Q: What does Boltzmann equation in r2SCAN+rVV10 give for TbOBr [R-3m] (temperature: 300)?
A: The directionally averaged lattice thermal conductivity κ_L at 300 K from the r2SCAN phonon BTE is 12.26 W m⁻¹ K⁻¹, the minimum principal component of κ_ph(300 K) from the BTE at the r²SCAN level is 1.82 W m⁻¹ K⁻¹, the r2SCAN+rVV10 anisotropy ratio (max/min) of the lattice thermal conductivity at 300 K is 9.6, the mean phonon Γ/ω (r2SCAN+vdW, 300 K) is 0.9 % and the fractional contribution of intermode tunnelling to κ_ph at T = 300 K from the phonon Boltzmann equation in r2SCAN is 1 %.

Task: estimate the Boltzmann equation in r2SCAN result for LiVN2 [I-42d, tetragonal] (temperature: 300, grain: 20).
Answer: directionally averaged lattice thermal conductivity κ_L at 300 K from the r2SCAN phonon BTE 21.73 W m⁻¹ K⁻¹, minimum principal component of κ_ph(300 K) from the BTE at the r²SCAN level 19.23 W m⁻¹ K⁻¹, max/min LTC anisotropy at 300 K (DFT-r2SCAN + BTE) 1.39, mean phonon Γ/ω at 300 K (r2SCAN BTE) 1.0 %, fractional contribution of intermode tunnelling to κ_ph at T = 300 K from the phonon Boltzmann equation in r2SCAN 2 % and r2SCAN lattice thermal conductivity at 300 K for a grain size of 20 nm 7.7 W m⁻¹ K⁻¹

Q: What does Boltzmann equation in r2SCAN give for La2Y2OsBr4 [C2/c, monoclinic] (temperature: 300)?
A: The directionally averaged lattice thermal conductivity κ_L at 300 K from the r2SCAN phonon BTE is 0.84 W m⁻¹ K⁻¹.

Q: What does Boltzmann equation in r2SCAN+rVV10 give for ZrBrCl [Pm, monoclinic]?
A: The directionally averaged lattice thermal conductivity κ_L at 300 K from the r2SCAN phonon BTE is 13.81 W m⁻¹ K⁻¹.

Task: estimate the Boltzmann equation in r2SCAN result for sulvanite-type Cu3VTe4 [P-43m] (temperature: 300).
Answer: directionally averaged lattice thermal conductivity κ_L at 300 K from the r2SCAN phonon BTE 6.36 W m⁻¹ K⁻¹, minimum principal component of κ_ph(300 K) from the BTE at the r²SCAN level 6.36 W m⁻¹ K⁻¹, max/min LTC anisotropy at 300 K (DFT-r2SCAN + BTE) 1.00, mean phonon Γ/ω at 300 K (r2SCAN BTE) 0.8 % and fractional contribution of intermode tunnelling to κ_ph at T = 300 K from the phonon Boltzmann equation in r2SCAN 1 %

Q: What does Boltzmann equation in r2SCAN+rVV10 give for CsAgZnS2 [Cmme]?
A: The directionally averaged lattice thermal conductivity κ_L at 300 K from the r2SCAN phonon BTE is 1.32 W m⁻¹ K⁻¹, the minimum principal component of κ_ph(300 K) from the BTE at the r²SCAN level is 0.79 W m⁻¹ K⁻¹, the relative coherence contribution to the lattice thermal conductivity at 300 K (dispersion-corrected r2SCAN) is 8 %, the mean phonon Γ/ω (r2SCAN+vdW, 300 K) is 2.3 % and the max/min LTC anisotropy at 300 K (DFT-r2SCAN + BTE) is 2.51.

Task: estimate the Boltzmann equation in r2SCAN+rVV10 result for hydrophilite (CaCl2).
Answer: directionally averaged lattice thermal conductivity κ_L at 300 K from the r2SCAN phonon BTE 2.54 W m⁻¹ K⁻¹
Measurements on it find a thermal conductivity of 4 W/(m K).

Q: What does Boltzmann equation in r2SCAN+D4 give for HfSe2S [P2_1/m, monoclinic] (temperature: 300)?
A: The directionally averaged lattice thermal conductivity κ_L at 300 K from the r2SCAN phonon BTE is 1.91 W m⁻¹ K⁻¹.

Q: What does Boltzmann equation in r2SCAN give for SrTiO3 [Ima2, orthorhombic] (temperature: 300, grain: 20)?
A: The directionally averaged lattice thermal conductivity κ_L at 300 K from the r2SCAN phonon BTE is 5.44 W m⁻¹ K⁻¹ and the r2SCAN lattice thermal conductivity at 300 K for a grain size of 20 nm is 4.8 W m⁻¹ K⁻¹.
Experimentally, SrTiO3 (cubic, Pm-3m) has a thermal conductivity of 11.2 W/(m K) (single crystal, 300 K).

Q: What does Boltzmann equation in r2SCAN give for AlSnO(BO3) [Pnma, orthorhombic] (temperature: 300)?
A: The directionally averaged lattice thermal conductivity κ_L at 300 K from the r2SCAN phonon BTE is 7.54 W m⁻¹ K⁻¹, the smallest principal value of the lattice thermal conductivity tensor at 300 K calculated with the r²SCAN functional is 6.08 W m⁻¹ K⁻¹, the r2SCAN anisotropy ratio (max/min) of the lattice thermal conductivity κ_L at 300 K is 1.6, the mean relative phonon linewidth at 300 K (r2SCAN) is 1.3 % and the fractional contribution of intermode tunnelling to κ_ph at T = 300 K from the phonon Boltzmann equation in r2SCAN is 6 %.

Q: What does Boltzmann equation in r2SCAN give for MgB2C2 [Pbcn, orthorhombic] (temperature: 300)?
A: The directionally averaged lattice thermal conductivity κ_L at 300 K from the r2SCAN phonon BTE is 34.29 W m⁻¹ K⁻¹.

Q: What does Boltzmann equation in r2SCAN give for BaSi2B2O8 [P-3, trigonal] (temperature: 300)?
A: The directionally averaged lattice thermal conductivity κ_L at 300 K from the r2SCAN phonon BTE is 4.35 W m⁻¹ K⁻¹, the smallest principal value of the lattice thermal conductivity tensor at 300 K calculated with the r²SCAN functional is 1.07 W m⁻¹ K⁻¹, the r2SCAN anisotropy ratio (max/min) of the lattice thermal conductivity κ_L at 300 K is 5.6, the mean relative phonon linewidth at 300 K (r2SCAN) is 2.9 % and the fractional contribution of intermode tunnelling to κ_ph at T = 300 K from the phonon Boltzmann equation in r2SCAN is 10 %.

Task: estimate the Boltzmann equation in r2SCAN+rVV10 result for PdPt2S6 [R-3m, rhombohedral] (temperature: 300).
Answer: directionally averaged lattice thermal conductivity κ_L at 300 K from the r2SCAN phonon BTE 81.77 W m⁻¹ K⁻¹

Task: estimate the Boltzmann equation in r2SCAN result for ScAlO3 perovskite [Pnma] (temperature: 300, grain: 20).
Answer: directionally averaged lattice thermal conductivity κ_L at 300 K from the r2SCAN phonon BTE 12.09 W m⁻¹ K⁻¹, minimum principal component of κ_ph(300 K) from the BTE at the r²SCAN level 11.29 W m⁻¹ K⁻¹, max/min LTC anisotropy at 300 K (DFT-r2SCAN + BTE) 1.17, mean phonon Γ/ω at 300 K (r2SCAN BTE) 1.2 %, fractional contribution of intermode tunnelling to κ_ph at T = 300 K from the phonon Boltzmann equation in r2SCAN 5 % and r2SCAN lattice thermal conductivity at 300 K for a grain size of 20 nm 5.2 W m⁻¹ K⁻¹

Task: estimate the Boltzmann equation in r2SCAN result for ZnF2 [I4/m, tetragonal] (temperature: 300).
Answer: directionally averaged lattice thermal conductivity κ_L at 300 K from the r2SCAN phonon BTE 4.54 W m⁻¹ K⁻¹

Q: What does Boltzmann equation in r2SCAN give for CoRh(BO3)2 [R-3] (temperature: 300, grain: 20)?
A: The directionally averaged lattice thermal conductivity κ_L at 300 K from the r2SCAN phonon BTE is 59.76 W m⁻¹ K⁻¹, the minimum principal component of κ_ph(300 K) from the BTE at the r²SCAN level is 50.65 W m⁻¹ K⁻¹, the max/min LTC anisotropy at 300 K (DFT-r2SCAN + BTE) is 1.27, the mean phonon Γ/ω at 300 K (r2SCAN BTE) is 0.5 %, the fractional contribution of intermode tunnelling to κ_ph at T = 300 K from the phonon Boltzmann equation in r2SCAN is 0.0 % and the r2SCAN lattice thermal conductivity at 300 K for a grain size of 20 nm is 11.6 W m⁻¹ K⁻¹.

Task: estimate the Boltzmann equation in r2SCAN result for Cs2Cu2SnS4 [C2] (temperature: 300).
Answer: directionally averaged lattice thermal conductivity κ_L at 300 K from the r2SCAN phonon BTE 0.43 W m⁻¹ K⁻¹, minimum principal component of κ_ph(300 K) from the BTE at the r²SCAN level 0.25 W m⁻¹ K⁻¹ and max/min LTC anisotropy at 300 K (DFT-r2SCAN + BTE) 2.72

Task: estimate the Boltzmann equation in r2SCAN result for Ba2OsN4 [P2_1/m, monoclinic] (temperature: 300).
Answer: directionally averaged lattice thermal conductivity κ_L at 300 K from the r2SCAN phonon BTE 1.07 W m⁻¹ K⁻¹

Q: What does Boltzmann equation in r2SCAN+rVV10 give for Hg3Cd3Sb2Br6 [P-3m1, trigonal]?
A: The directionally averaged lattice thermal conductivity κ_L at 300 K from the r2SCAN phonon BTE is 0.81 W m⁻¹ K⁻¹.

Q: What does Boltzmann equation in r2SCAN give for AgIn2S3Cl [Imm2, orthorhombic] (temperature: 300)?
A: The directionally averaged lattice thermal conductivity κ_L at 300 K from the r2SCAN phonon BTE is 0.73 W m⁻¹ K⁻¹.

Task: estimate the Boltzmann equation in r2SCAN+rVV10 result for K2PdAs2 [Cmcm] (temperature: 300).
Answer: directionally averaged lattice thermal conductivity κ_L at 300 K from the r2SCAN phonon BTE 0.93 W m⁻¹ K⁻¹, minimum principal component of κ_ph(300 K) from the BTE at the r²SCAN level 0.77 W m⁻¹ K⁻¹ and max/min LTC anisotropy at 300 K (DFT-r2SCAN + BTE) 1.55

Q: What does Boltzmann equation in r2SCAN+D4 give for LaOI [P4/nmm, tetragonal] (temperature: 300)?
A: The directionally averaged lattice thermal conductivity κ_L at 300 K from the r2SCAN phonon BTE is 5.72 W m⁻¹ K⁻¹.

Q: What does Boltzmann equation in r2SCAN give for spinel MgRh2O4 (temperature: 300, grain: 20)?
A: The directionally averaged lattice thermal conductivity κ_L at 300 K from the r2SCAN phonon BTE is 55.96 W m⁻¹ K⁻¹, the minimum principal component of κ_ph(300 K) from the BTE at the r²SCAN level is 55.96 W m⁻¹ K⁻¹, the max/min LTC anisotropy at 300 K (DFT-r2SCAN + BTE) is 1.00, the mean phonon Γ/ω at 300 K (r2SCAN BTE) is 0.5 %, the fractional contribution of intermode tunnelling to κ_ph at T = 300 K from the phonon Boltzmann equation in r2SCAN is 1 % and the r2SCAN lattice thermal conductivity at 300 K for a grain size of 20 nm is 8.2 W m⁻¹ K⁻¹.

Q: What does Boltzmann equation in r2SCAN give for PtGe2O6 [P-31m] (temperature: 300, grain: 20)?
A: The directionally averaged lattice thermal conductivity κ_L at 300 K from the r2SCAN phonon BTE is 49.61 W m⁻¹ K⁻¹ and the r2SCAN lattice thermal conductivity at 300 K for a grain size of 20 nm is 10.8 W m⁻¹ K⁻¹.

Task: estimate the Boltzmann equation in r2SCAN result for Ce2SbON [I-4m2, tetragonal] (temperature: 300).
Answer: directionally averaged lattice thermal conductivity κ_L at 300 K from the r2SCAN phonon BTE 7.68 W m⁻¹ K⁻¹

Task: estimate the Boltzmann equation in r2SCAN result for double perovskite Sr2AlTaO6 [Fm-3m, cubic] (temperature: 300, grain: 20).
Answer: directionally averaged lattice thermal conductivity κ_L at 300 K from the r2SCAN phonon BTE 9.05 W m⁻¹ K⁻¹, minimum principal component of κ_ph(300 K) from the BTE at the r²SCAN level 9.05 W m⁻¹ K⁻¹, max/min LTC anisotropy at 300 K (DFT-r2SCAN + BTE) 1.00, mean phonon Γ/ω at 300 K (r2SCAN BTE) 1.9 %, fractional contribution of intermode tunnelling to κ_ph at T = 300 K from the phonon Boltzmann equation in r2SCAN 8 % and r2SCAN lattice thermal conductivity at 300 K for a grain size of 20 nm 5.8 W m⁻¹ K⁻¹

Task: estimate the Boltzmann equation in r2SCAN result for CsZn4As3 [P4/mmm, tetragonal] (temperature: 300).
Answer: directionally averaged lattice thermal conductivity κ_L at 300 K from the r2SCAN phonon BTE 1.52 W m⁻¹ K⁻¹, minimum principal component of κ_ph(300 K) from the BTE at the r²SCAN level 0.60 W m⁻¹ K⁻¹ and max/min LTC anisotropy at 300 K (DFT-r2SCAN + BTE) 3.28

Q: What does Boltzmann equation in r2SCAN give for KLiZnO2 [Pnma, orthorhombic] (temperature: 300)?
A: The directionally averaged lattice thermal conductivity κ_L at 300 K from the r2SCAN phonon BTE is 2.48 W m⁻¹ K⁻¹, the minimum principal component of κ_ph(300 K) from the BTE at the r²SCAN level is 1.20 W m⁻¹ K⁻¹, the max/min LTC anisotropy at 300 K (DFT-r2SCAN + BTE) is 3.37, the mean relative phonon linewidth at 300 K (r2SCAN) is 3.9 % and the r2SCAN coherence fraction κ_C/(κ_P + κ_C) at 300 K is 17 %.

Q: What does Boltzmann equation in r2SCAN give for Sr3TeO6 [P2_1/c, monoclinic] (temperature: 300)?
A: The directionally averaged lattice thermal conductivity κ_L at 300 K from the r2SCAN phonon BTE is 1.27 W m⁻¹ K⁻¹, the minimum principal component of κ_ph(300 K) from the BTE at the r²SCAN level is 1.09 W m⁻¹ K⁻¹, the max/min LTC anisotropy at 300 K (DFT-r2SCAN + BTE) is 1.28, the mean relative phonon linewidth at 300 K (r2SCAN) is 3.5 % and the r2SCAN coherence fraction κ_C/(κ_P + κ_C) at 300 K is 36 %.

Task: estimate the Boltzmann equation in r2SCAN result for LiTaS2 [R3m] (temperature: 300).
Answer: directionally averaged lattice thermal conductivity κ_L at 300 K from the r2SCAN phonon BTE 10.19 W m⁻¹ K⁻¹

Q: What does Boltzmann equation in r2SCAN give for SmThN2Cl [P3m1] (temperature: 300)?
A: The directionally averaged lattice thermal conductivity κ_L at 300 K from the r2SCAN phonon BTE is 7.26 W m⁻¹ K⁻¹, the smallest principal value of the lattice thermal conductivity tensor at 300 K calculated with the r²SCAN functional is 1.79 W m⁻¹ K⁻¹, the r2SCAN anisotropy ratio (max/min) of the lattice thermal conductivity κ_L at 300 K is 5.6, the mean relative phonon linewidth at 300 K (r2SCAN) is 1.3 % and the fractional contribution of intermode tunnelling to κ_ph at T = 300 K from the phonon Boltzmann equation in r2SCAN is 1 %.

Q: What does Boltzmann equation in r2SCAN give for FePS [P2_1/c, monoclinic] (temperature: 300)?
A: The directionally averaged lattice thermal conductivity κ_L at 300 K from the r2SCAN phonon BTE is 53.61 W m⁻¹ K⁻¹ and the fractional contribution of intermode tunnelling to κ_ph at T = 300 K from the phonon Boltzmann equation in r2SCAN is 0.0 %.